PtPdCu2 (Fm-3m) / GGA-PBEsol / elastic constant C44: 109.2 GPa / Poisson's ratio (Hill average): 0.409
CuIr$_{2}$Ta (I4/mmm, tetragonal), +0.8% biaxial strain parallel to (001) / PET-MAD-S 1.6 (machine-learned potential) / lowest optical phonon at the zone centre (negative if imaginary): 131.3 cm⁻¹
Al$_{4}$Ga$_{3}$InP$_{8}$ (R3m, rhombohedral) / r²SCAN (remark: doubtful) / lattice thermal conductivity along the c axis at 300 K: 18.92 W/(m K)
RhAlLi$_{2}$O$_{4}$ (P2/m, monoclinic) / r2SCAN+D3(BJ)-ATM / mean electronic relative permittivity: 4.348 / long-wavelength refractive index (mean over directions): 2.085